DFT results

gaseous Al(acac), name: (acetylacetonato)aluminium | ωB97M-V without VV10//ωB97X-D3(BJ) (remark: not checked against measurements) | mean static electronic polarizability: 16.9 Å³
gaseous SiMe3(NC4H8), name: trimethyl(pyrrolidino)silane | ωB97M-V without VV10//ωB97X-D3(BJ) (remark: not checked against measurements) | mean static electronic polarizability: 17.4 Å³
gaseous NiCl2(cod), name: dichloro(1,5-cyclooctadiene)nickel | ωB97M-V without VV10//ωB97X-D3(BJ) (remark: not checked against measurements) | mean static electronic polarizability: 21.4 Å³
gaseous CHFClI, name: chlorofluoroiodomethane | ωB97M-V without VV10//ωB97X-D3(BJ) (remark: not checked against measurements) | mean static electronic polarizability: 9.49 Å³
gaseous Ru(cod)(CO)2, name: dicarbonyl(1,5-cyclooctadiene)ruthenium | ωB97M-V without VV10//ωB97X-D3(BJ) (remark: not checked against measurements) | mean static electronic polarizability: 23.7 Å³
gaseous AlHI2, name: hydridodiiodoaluminium | ωB97M-V without VV10//ωB97X-D3(BJ) (remark: not checked against measurements) | mean static electronic polarizability: 14.4 Å³
gaseous BiI, name: bismuth monoiodide | ωB97M-V without VV10//ωB97X-D3(BJ) (remark: not checked against measurements) | mean static electronic polarizability: 12.6 Å³
gaseous BMe3(AsH3), name: (arsine)trimethylboron | ωB97M-V without VV10//ωB97X-D3(BJ) (remark: not checked against measurements) | mean static electronic polarizability: 13.3 Å³
gaseous TiF3Cl, name: chlorotrifluorotitanium | ωB97M-V without VV10//ωB97X-D3(BJ) (remark: not checked against measurements) | mean static electronic polarizability: 7.10 Å³
gaseous Se(NH2)2, name: diamidoselenium | ωB97M-V without VV10//ωB97X-D3(BJ) (remark: not checked against measurements) | mean static electronic polarizability: 7.25 Å³
gaseous InH2(PH3), name: dihydrido(phosphine)indium | ωB97M-V without VV10//ωB97X-D3(BJ) (remark: not checked against measurements) | mean static electronic polarizability: 12.7 Å³
gaseous GaFI, name: fluoroiodogallium | ωB97M-V without VV10//ωB97X-D3(BJ) (remark: not checked against measurements) | mean static electronic polarizability: 10.1 Å³
gaseous AlH(NMe2)2, name: bis(dimethylamido)hydridoaluminium | ωB97M-V without VV10//ωB97X-D3(BJ) (remark: not checked against measurements) | mean static electronic polarizability: 14.5 Å³
gaseous SiCl(NCO), name: chloro(isocyanato)silicon | ωB97M-V without VV10//ωB97X-D3(BJ) (remark: not checked against measurements) | mean static electronic polarizability: 9.93 Å³
gaseous B(CH2tBu)Cl2, name: dichloro(neopentyl)borane | ωB97M-V without VV10//ωB97X-D3(BJ) (remark: not checked against measurements) | mean static electronic polarizability: 15.4 Å³
gaseous SiH2(NH2)2, name: diaminosilane | ωB97M-V without VV10//ωB97X-D3(BJ) (remark: not checked against measurements) | mean static electronic polarizability: 6.88 Å³